Relaxed structures from a DFT study of the aqueous cleavage of the W-O bond of WO2(OH)-OWO2OH (a cluster model of WO3) by H3PO4; 2 further explicit waters

They can include metastable forms and fragments. Learned potentials proposed many of the starting structures.

The reactants' complex (9 H, 13 O, 1 P and 2 W atoms, singlet), relaxed in B3LYP-D4 in a continuum of water:
25
pbc="F F F"
O 0.7 -2.315 3.15
W 0.222 -1.066 2.063
O -1.234 -1.529 1.203
O -0.461 0.207 3.25
O 1.609 0.236 1.494
W 1.861 1.474 0.144
O 3.013 2.67 0.627
O 0.317 2.245 -0.196
O 2.468 0.636 -1.407
O -1.116 0.999 -2.07
P -0.936 -0.551 -2.17
O -1.456 -0.784 -3.637
O -1.981 -1.271 -1.257
O 0.462 -1.019 -1.914
O -1.501 2.28 2.013
O 1.21 -2.135 0.395
H -0.914 1.014 2.838
H 1.782 0.002 -1.78
H -0.607 1.466 -1.344
H -1.505 -1.714 -3.922
H -1.708 -1.384 -0.288
H -2.399 2.103 1.689
H -0.944 2.327 1.207
H 0.939 -1.772 -0.499
H 2.182 -2.119 0.412

The products' complex (9 H, 13 O, 1 P and 2 W atoms, singlet), relaxed in B3LYP-D4 in a continuum of water:
25
pbc="F F F"
O -1.32 -0.782 -3.36
W -2.319 0.59 -2.602
O -3.778 0.803 -3.512
O -1.393 2.21 -2.623
O -2.711 0.141 -0.957
W 0.625 1.695 0.692
O -0.839 2.51 1.108
O 1.97 2.444 1.473
O 0.758 2.411 -1.092
O 1.173 -2.552 0.549
P 0.33 -1.542 -0.295
O -1.106 -1.567 0.359
O 0.339 -1.934 -1.732
O 0.913 -0.119 -0.058
O 1.959 -1.525 2.849
O 0.287 0.511 2.487
H -0.582 2.321 -2.039
H 1.575 2.254 -1.596
H 1.482 -2.223 1.447
H -1.753 -0.94 -0.072
H -0.652 -1.265 -2.761
H 2.9 -1.282 2.855
H 1.819 -2.058 3.649
H 0.931 -0.234 2.671
H -0.607 0.133 2.561

An intermediate (9 H, 13 O, 1 P and 2 W atoms, singlet), relaxed in B3LYP-D4 in a continuum of water:
25
pbc="F F F"
O -0.255 3.165 3.92
W -0.215 1.791 2.867
O 1.352 0.848 3.192
O -1.592 0.778 3.212
O -0.314 2.33 1.078
W -0.471 1.563 -0.69
O -2.195 1.618 -0.831
O 0.185 2.846 -1.633
O -0.533 0.186 -2.329
O 1.482 -1.347 1.832
P 0.965 -1.319 0.433
O 1.987 -2.023 -0.527
O 0.77 0.136 -0.096
O -0.387 -2.079 0.232
O 1.584 -1.214 -3.031
O -2.471 -0.854 1.095
H -2.731 -0.2 0.423
H 0.288 -0.303 -2.643
H 1.449 -0.05 2.715
H 1.868 -1.803 -1.497
H -2.2 -0.313 1.871
H -1.067 0.437 -3.101
H 1.398 -1.892 -3.703
H 2.331 -0.698 -3.38
H -1.225 -1.6 0.588

An intermediate (9 H, 13 O, 1 P and 2 W atoms, singlet), relaxed in B3LYP-D4 in a continuum of water:
25
pbc="F F F"
O -0.278 1.7 4.658
W -0.31 0.677 3.262
O 1.128 -0.324 3.257
O -1.815 -0.392 3.359
O -0.309 1.7 1.7
W -0.573 1.639 -0.213
O -2.294 1.454 -0.255
O -0.264 3.297 -0.578
O -0.621 1.135 -2.309
O 2.017 -1.228 0.934
P 1.226 -0.607 -0.255
O 1.778 -1.42 -1.462
O 1.445 0.911 -0.441
O -0.292 -0.66 -0.065
O 1.384 0.006 -3.645
O -1.802 -2.221 1.578
H -1.881 -1.179 2.689
H 0.163 0.801 -2.836
H 1.707 -0.935 1.846
H 1.663 -0.964 -2.354
H -1.264 -1.735 0.905
H -1.391 0.608 -2.582
H 1.101 -0.44 -4.461
H 2.147 0.555 -3.894
H -2.664 -2.378 1.16

An intermediate (9 H, 13 O, 1 P and 2 W atoms, singlet), relaxed in B3LYP-D4 in a continuum of water:
25
pbc="F F F"
O -1.069 -0.007 3.762
W -0.349 0.822 2.181
O -0.416 2.444 2.776
O 1.349 0.385 2.279
O -0.387 1.181 0.269
W -0.331 0.794 -1.553
O -1.839 -0.03 -1.81
O -0.533 2.365 -2.247
O 0.26 -0.087 -3.494
O 2.761 -0.776 0.452
P 2.021 -0.765 -0.913
O 3.033 -1.586 -1.789
O 1.8 0.662 -1.464
O 0.609 -1.33 -0.88
O -0.731 -1.34 1.432
O -2.601 0.807 1.665
H -2.876 1.382 0.931
H -0.461 -0.198 -4.137
H 2.246 -0.336 1.212
H 2.778 -1.696 -2.724
H -3.207 0.986 2.403
H 1.001 0.334 -3.964
H -0.253 -1.494 0.576
H -1.665 -1.541 1.26
H -1.141 -0.975 3.775

An intermediate (9 H, 13 O, 1 P and 2 W atoms, singlet), relaxed in B3LYP-D4 in a continuum of water:
25
pbc="F F F"
O -0.446 -1.384 -3.654
W 0.055 -0.01 -2.401
O 1.737 -0.394 -2.072
O 0.122 1.271 -3.561
O -0.24 1.047 -0.791
W -0.582 1.334 1.016
O -2.129 0.567 1.221
O -0.894 3.034 1.047
O -0.42 1.232 3.216
O 2.66 -0.639 2.683
P 1.822 -0.22 1.423
O 2.785 -0.666 0.288
O 1.524 1.295 1.401
O 0.432 -0.833 1.354
O -2.234 0.147 -2.232
O -0.447 -1.771 -0.973
H -1.388 -1.998 -0.9
H 0.23 1.821 3.638
H 2.247 -0.436 3.542
H 2.41 -0.581 -0.654
H -0.14 -1.565 -0.052
H -1.257 1.333 3.702
H -2.566 0.31 -1.331
H -2.745 -0.603 -2.582
H -0.536 -2.293 -3.326

An intermediate (9 H, 13 O, 1 P and 2 W atoms, singlet), relaxed in B3LYP-D4 in a continuum of water:
25
pbc="F F F"
O -1.368 -0.124 3.552
W -0.419 0.818 2.169
O -0.49 2.374 2.92
O 1.229 0.282 2.43
O -0.153 1.402 0.313
W -0.399 0.982 -1.479
O -2.042 0.405 -1.402
O -0.395 2.534 -2.236
O -0.354 -0.071 -3.429
O 2.895 -0.219 0.468
P 2.158 -1.016 -0.668
O 3.32 -1.543 -1.596
O 1.345 0.009 -1.509
O 1.343 -2.156 -0.177
O -0.796 -1.246 1.153
O -2.564 1.011 1.36
H -3.229 0.474 1.822
H -1.064 0.157 -4.055
H 2.309 -0.005 1.26
H 3.917 -0.868 -1.967
H -2.671 0.821 0.403
H 0.483 -0.044 -3.926
H -0.015 -1.635 0.671
H -1.532 -1.269 0.519
H -1.508 -1.074 3.405

An intermediate (9 H, 13 O, 1 P and 2 W atoms, singlet), relaxed in B3LYP-D4 in a continuum of water:
25
pbc="F F F"
O 2.264 -0.677 -2.427
W 2.813 -0.041 -0.875
O 4.519 0.292 -0.955
O 2.502 -1.275 0.36
O 1.758 1.525 -0.345
W -0.418 1.588 0.431
O -1.938 1.221 1.216
O -0.851 2.689 -0.822
O 0.343 2.868 1.622
O -0.153 -1.849 -2.38
P -0.719 -1.549 -0.944
O -2.172 -1.874 -0.891
O -0.347 -0.075 -0.664
O 0.062 -2.436 0.097
O 0.605 0.173 1.972
O -3.736 -0.382 0.348
H 1.009 -2.151 0.237
H 0.709 2.543 2.462
H 0.767 -1.471 -2.52
H -3.115 -1.035 -0.204
H -0.023 -0.454 2.366
H 1.336 -0.376 1.614
H 2.233 2.356 -0.161
H -4.342 0.065 -0.272
H -3.105 0.323 0.732

An intermediate (9 H, 13 O, 1 P and 2 W atoms, singlet), relaxed in B3LYP-D4 in a continuum of water:
25
pbc="F F F"
O 2.423 -0.864 -2.238
W 3.006 0.227 -0.861
O 4.591 0.776 -1.257
O 3.078 -0.675 0.62
O 1.791 1.676 -0.514
W -0.424 1.621 0.453
O -1.94 1.29 1.227
O -0.8 2.806 -0.746
O 0.429 2.784 1.705
O 0.224 -2.169 -1.856
P -0.717 -1.479 -0.931
O -2.188 -1.638 -1.419
O -0.4 0.017 -0.739
O -0.642 -2.032 0.567
O 0.598 0.08 1.831
O -3.865 -0.342 0.026
H -0.715 -2.996 0.677
H 0.667 2.427 2.577
H 1.586 -1.436 -2.107
H -2.892 -1.153 -0.845
H 0.172 -0.795 1.705
H 1.545 -0.09 1.641
H 2.045 2.589 -0.738
H -4.288 -0.9 0.698
H -3.285 0.275 0.526

An intermediate (9 H, 13 O, 1 P and 2 W atoms, singlet), relaxed in B3LYP-D4 in a continuum of water:
25
pbc="F F F"
O 0.382 0.534 -3.447
W -0.138 0.912 -1.847
O -1.721 0.184 -1.716
O -0.543 2.755 -2.149
O 0.872 -0.681 -1.001
W 1.36 -1.279 1.03
O 2.249 -2.734 0.8
O 1.319 -1.022 2.739
O -0.406 1.501 0.333
O -2.612 -2.416 2.23
P -1.971 -1.391 1.219
O -2.804 -1.57 -0.101
O -2.014 -0.02 1.793
O -0.527 -1.87 0.896
O 1.869 1.759 -1.27
O 2.636 0.157 0.688
H -0.967 3.251 -1.429
H 0.353 1.78 0.87
H -2.621 -3.35 1.951
H -2.491 -0.936 -0.817
H 2.281 1.261 -0.507
H -1.028 0.991 0.929
H 1.541 -1.034 -1.613
H 1.886 2.704 -1.047
H 3.094 0.515 1.465

The products' complex (9 H, 13 O, 1 P and 2 W atoms, singlet), relaxed in B3LYP-D4 in a continuum of water:
25
pbc="F F F"
O -0.604 -1.404 -3.298
W -1.746 -0.063 -2.71
O -3.119 -0.01 -3.762
O -0.931 1.607 -2.739
O -2.262 -0.433 -1.07
W 1.152 1.449 0.733
O 0.8 2.104 -0.849
O 2.855 1.658 0.921
O 0.64 2.899 1.873
O 1.637 -2.845 0.871
P 0.788 -1.916 -0.081
O -0.693 -2.115 0.422
O 1.012 -2.346 -1.488
O 1.193 -0.454 0.176
O -1.099 1.045 0.953
O 0.947 0.334 2.735
H -0.265 1.838 -2.015
H -0.303 3.13 1.901
H 1.618 -2.624 1.819
H -1.358 -1.584 -0.088
H 0.057 -1.802 -2.635
H -1.352 0.568 1.76
H -1.545 0.578 0.208
H 1.122 0.871 3.526
H 1.458 -0.486 2.837

The reactants' complex (9 H, 13 O, 1 P and 2 W atoms, singlet), relaxed in B3LYP-D4 in a continuum of water:
25
pbc="F F F"
O -0.709 -2.161 2.762
W -0.446 -0.634 1.983
O -1.785 -0.465 0.876
O -0.957 0.451 3.461
O 0.645 1.021 1.337
W 1.092 2.079 -0.073
O 2.052 3.419 0.476
O -0.378 2.683 -0.829
O 2.075 1.112 -1.347
O -1.314 1.194 -2.795
P -1.126 -0.339 -2.563
O -1.476 -0.876 -3.999
O -2.266 -0.883 -1.638
O 0.234 -0.716 -2.065
O 1.667 -0.897 2.817
O 0.642 -1.585 0.375
H -0.992 1.414 3.327
H 1.523 0.409 -1.789
H -0.994 1.788 -2.046
H -1.423 -1.842 -4.112
H -2.117 -0.745 -0.648
H 2.213 -0.098 2.906
H 1.752 -1.4 3.644
H 0.488 -1.248 -0.562
H 1.6 -1.682 0.504

The reactants' complex (9 H, 13 O, 1 P and 2 W atoms, singlet), relaxed in B3LYP-D4 in a continuum of water:
25
pbc="F F F"
O 1.859 -1.679 2.789
W 0.671 -1.4 1.569
O -0.683 -1.41 -0.31
O -0.1 0.09 2.064
O 1.879 -0.631 0.201
W 2.179 0.689 -1.051
O 3.794 0.565 -1.665
O 1.97 2.255 -0.293
O 0.98 0.559 -2.477
O -1.881 1.694 1.127
P -1.616 2.151 -0.339
O -0.491 3.244 -0.362
O -2.942 2.947 -0.632
O -1.343 1.02 -1.279
O 1.406 -3.235 0.393
O -0.588 -2.713 2.173
H -3.015 3.325 -1.527
H 0.042 0.786 -2.199
H -1.192 1.052 1.511
H 0.45 2.894 -0.323
H -0.97 -0.522 -0.65
H 1.818 -3.045 -0.467
H 0.742 -3.926 0.23
H -1.502 -2.726 1.847
H -1.465 -1.982 -0.331
